First-principles data

Q: What does RPBE on r2SCAN geometries give for Ti substituting for Zr in amorphous Cu50Zr50 (mean of the per-site values) (remark: the same calculation in r2SCAN missed its lab check; a learned potential made the glass; the electronic state varies in some hops; only 1 site gave a value; sites were chosen for an easy hop of the host's atom)?
A: The vacancy-hop activation energy relative to Zr self-diffusion (migration barrier difference minus binding energy) is 0.39 eV.